Calculated properties

ZrVCl6 (P-31c) by r2SCAN+U+rVV10 => modulus of rigidity 11 GPa, Young's modulus 27 GPa
Ti3VC4 (R-3m) by r2SCAN => V/N 9.8 Å³ per atom